Calculated properties

PBE+D3(BJ) run on Cd1 Te1 finished: orientationally averaged effective hole mass (harmonic average) = 0.147 m_0 [experimental value: hole mass 0.63 m_e (zincblende, 300 K)]
rev-vdW-DF2 run on Mo1 Te4 W1 [P-6m2, no. 187] (remark: doubtful) finished: orientationally averaged effective hole mass (harmonic average) = 1.447 m_0
r²SCAN+rVV10 run on Cd1 Ga1 In1 Te4 [P222, no. 16] finished: orientationally averaged effective hole mass (harmonic average) = 0.263 m_0
PBE+D3(BJ) run on RbI [Fm-3m], on the lattice of KI finished: orientationally averaged effective hole mass (harmonic average) = 0.904 m_0